| Formula | Symmetry | Theory | Result |
|---|---|---|---|
| hexagonal Na3Pd3Cd2 | P-62m | r²SCAN | imaginary dielectric function ε2 (interband only) at 0.5 eV 38; imaginary dielectric function ε2 (interband only) at 0.75 eV 40; imaginary dielectric function ε2 (interband only) at 1 eV 31; imaginary dielectric function ε2 (interband only) at 1.25 eV 13; imaginary dielectric function ε2 (interband only) at 1.5 eV 13; imaginary dielectric function ε2 (interband only) at 2 eV 11 |
| monoclinic Th4P3N2 | C2/m | r²SCAN | imaginary dielectric function ε2 (interband only) at 0.5 eV 3.6; imaginary dielectric function ε2 (interband only) at 0.75 eV 6.9; imaginary dielectric function ε2 (interband only) at 1 eV 7.0; imaginary dielectric function ε2 (interband only) at 1.25 eV 4.3; imaginary dielectric function ε2 (interband only) at 1.5 eV 3.7; imaginary dielectric function ε2 (interband only) at 2 eV 5.9 |
| orthorhombic Sc5Sn | Cmmm | r²SCAN | imaginary dielectric function ε2 (interband only) at 0.5 eV 67; imaginary dielectric function ε2 (interband only) at 0.75 eV 48; imaginary dielectric function ε2 (interband only) at 1 eV 31; imaginary dielectric function ε2 (interband only) at 1.25 eV 21; imaginary dielectric function ε2 (interband only) at 1.5 eV 17; imaginary dielectric function ε2 (interband only) at 2 eV 14 |
| rhombohedral Zr5P2Se4 | R-3m | r²SCAN+rVV10 | imaginary dielectric function ε2 (interband only) at 0.5 eV 43; imaginary dielectric function ε2 (interband only) at 0.75 eV 29; imaginary dielectric function ε2 (interband only) at 1 eV 22; imaginary dielectric function ε2 (interband only) at 1.25 eV 26; imaginary dielectric function ε2 (interband only) at 1.5 eV 28; imaginary dielectric function ε2 (interband only) at 2 eV 20 |
| orthorhombic PrPtAl | Pnma | r²SCAN | imaginary dielectric function ε2 (interband only) at 0.5 eV 65; imaginary dielectric function ε2 (interband only) at 0.75 eV 61; imaginary dielectric function ε2 (interband only) at 1 eV 46; imaginary dielectric function ε2 (interband only) at 1.25 eV 37; imaginary dielectric function ε2 (interband only) at 1.5 eV 24; imaginary dielectric function ε2 (interband only) at 2 eV 16 |
| orthorhombic ordered SrGa0.5Al1.5 | Pmm2 | r²SCAN | imaginary dielectric function ε2 (interband only) at 3 eV 15; imaginary dielectric function ε2 (interband only) at 5 eV 5.0 |
| cubic MgNiPdGa | F-43m | r²SCAN | imaginary dielectric function ε2 (interband only) at 0.5 eV 15; imaginary dielectric function ε2 (interband only) at 0.75 eV 5.7; imaginary dielectric function ε2 (interband only) at 1 eV 5.0; imaginary dielectric function ε2 (interband only) at 1.25 eV 6.9; imaginary dielectric function ε2 (interband only) at 1.5 eV 8.3; imaginary dielectric function ε2 (interband only) at 2 eV 8.4 |
| tetragonal BaSr2CaNi | P4/mmm | r²SCAN | imaginary dielectric function ε2 (interband only) at 3 eV 4.9; imaginary dielectric function ε2 (interband only) at 5 eV 1.6 |
| Ca3RhAg2 | Cmmm | r²SCAN | imaginary dielectric function ε2 (interband only) at 3 eV 4.0; imaginary dielectric function ε2 (interband only) at 5 eV 5.0 |
| cubic Mg4Co7P6 | Im-3m | r²SCAN | imaginary dielectric function ε2 (interband only) at 3 eV 14; imaginary dielectric function ε2 (interband only) at 5 eV 9.4 |
| cubic V6NiPd | Pm-3 | r²SCAN | imaginary dielectric function ε2 (interband only) at 0.5 eV 123; imaginary dielectric function ε2 (interband only) at 0.75 eV 79; imaginary dielectric function ε2 (interband only) at 1 eV 63; imaginary dielectric function ε2 (interband only) at 1.25 eV 59; imaginary dielectric function ε2 (interband only) at 1.5 eV 51; imaginary dielectric function ε2 (interband only) at 2 eV 37 |
| tetragonal Ca5AuZn2 | I4/mcm | r²SCAN | imaginary dielectric function ε2 (interband only) at 0.5 eV 76; imaginary dielectric function ε2 (interband only) at 0.75 eV 48; imaginary dielectric function ε2 (interband only) at 1 eV 37; imaginary dielectric function ε2 (interband only) at 1.25 eV 26; imaginary dielectric function ε2 (interband only) at 1.5 eV 15; imaginary dielectric function ε2 (interband only) at 2 eV 9.2 |
| orthorhombic SrNi5Sn2 | Immm | r²SCAN | imaginary dielectric function ε2 (interband only) at 0.5 eV 80; imaginary dielectric function ε2 (interband only) at 0.75 eV 49; imaginary dielectric function ε2 (interband only) at 1 eV 37; imaginary dielectric function ε2 (interband only) at 1.25 eV 28; imaginary dielectric function ε2 (interband only) at 1.5 eV 20; imaginary dielectric function ε2 (interband only) at 2 eV 12 |
| orthorhombic AgAu5Ga2 | Immm | r²SCAN | imaginary dielectric function ε2 (interband only) at 3 eV 7.8; imaginary dielectric function ε2 (interband only) at 5 eV 5.0 |
| Ca2Ir4Ge3Sb | P-4m2 | r²SCAN | imaginary dielectric function ε2 (interband only) at 3 eV 9.7; imaginary dielectric function ε2 (interband only) at 5 eV 6.5 |
| Sr3Pd4Ge2 | C2/m | r²SCAN | imaginary dielectric function ε2 (interband only) at 3 eV 7.5; imaginary dielectric function ε2 (interband only) at 5 eV 4.8 |
| orthorhombic ZrFeSi2 | Pnma | r²SCAN | imaginary dielectric function ε2 (interband only) at 0.5 eV 22; imaginary dielectric function ε2 (interband only) at 0.75 eV 18; imaginary dielectric function ε2 (interband only) at 1 eV 19; imaginary dielectric function ε2 (interband only) at 1.25 eV 19; imaginary dielectric function ε2 (interband only) at 1.5 eV 24; imaginary dielectric function ε2 (interband only) at 2 eV 29 |
| rhombohedral Zr3TaSe8 | R-3m | r²SCAN+rVV10 | imaginary dielectric function ε2 (interband only) at 0.5 eV 2.8; imaginary dielectric function ε2 (interband only) at 0.75 eV 0.80; imaginary dielectric function ε2 (interband only) at 1 eV 0.54; imaginary dielectric function ε2 (interband only) at 1.25 eV 3.2; imaginary dielectric function ε2 (interband only) at 1.5 eV 6.3; imaginary dielectric function ε2 (interband only) at 2 eV 16 |
| TaW5Mo2 | Pbam | r²SCAN | imaginary dielectric function ε2 (interband only) at 0.5 eV 28; imaginary dielectric function ε2 (interband only) at 0.75 eV 23; imaginary dielectric function ε2 (interband only) at 1 eV 26; imaginary dielectric function ε2 (interband only) at 1.25 eV 31; imaginary dielectric function ε2 (interband only) at 1.5 eV 32; imaginary dielectric function ε2 (interband only) at 2 eV 22 |
| orthorhombic Ta6Ru5Pt | Immm | r²SCAN | imaginary dielectric function ε2 (interband only) at 3 eV 25; imaginary dielectric function ε2 (interband only) at 5 eV 13 |
| orthorhombic Hf2NbC3 | Pnma | r²SCAN | imaginary dielectric function ε2 (interband only) at 0.5 eV 58; imaginary dielectric function ε2 (interband only) at 0.75 eV 20; imaginary dielectric function ε2 (interband only) at 1 eV 11; imaginary dielectric function ε2 (interband only) at 1.25 eV 7.8; imaginary dielectric function ε2 (interband only) at 1.5 eV 6.6; imaginary dielectric function ε2 (interband only) at 2 eV 7.5 |
| La5Ag2Au5 | C2/m | r²SCAN | imaginary dielectric function ε2 (interband only) at 3 eV 6.1; imaginary dielectric function ε2 (interband only) at 5 eV 7.9 |
| tetragonal Ba2Pd3ZnGa4 | P-4m2 | r²SCAN | imaginary dielectric function ε2 (interband only) at 0.5 eV 83; imaginary dielectric function ε2 (interband only) at 0.75 eV 48; imaginary dielectric function ε2 (interband only) at 1 eV 34; imaginary dielectric function ε2 (interband only) at 1.25 eV 26; imaginary dielectric function ε2 (interband only) at 1.5 eV 23; imaginary dielectric function ε2 (interband only) at 2 eV 16 |
| tetragonal RuZn | P4/nmm | r²SCAN | imaginary dielectric function ε2 (interband only) at 0.5 eV 21; imaginary dielectric function ε2 (interband only) at 0.75 eV 16; imaginary dielectric function ε2 (interband only) at 1 eV 15; imaginary dielectric function ε2 (interband only) at 1.25 eV 34; imaginary dielectric function ε2 (interband only) at 1.5 eV 33; imaginary dielectric function ε2 (interband only) at 2 eV 52 |